[r2SCAN] Ga-Zn-O in the amorphous phase (Ga:Zn at. ratio 2:1), Ga atom (neighbours O at 1.88, 1.93, 1.96 and 2.00 Å; H at 1.72 and 1.91 Å; nearest metal Zn at 2.97 Å; 1.7 Å from the defect) at an O vacancy holding two H (charge 0; as two H on metals; the missing O was bonded to 2 Ga and 1 Zn; nearest metals Ga at 1.7 Å, Zn at 1.8 Å, Ga at 2.1 Å, Ga at 3.0 Å and Ga at 3.3 Å) (remark: not checked against measurements; a learned potential made the glass; with the core hole its sign may differ): initial-state Ga 1s core-level binding energy shift relative to the Ga average in the defect-free film = -0.05 eV, initial-state Ga 1s core-level shift (CLS) from the same atom's binding energy in the pristine structure = 0.11 eV